First-principles data

At the hybrid DFT (HSE06) level, the (010) surface of monoclinic InAl₃As₃Sb (Cm) (slab thickness = 6.3 Å) shows a surface energy of 0.7 J/m2.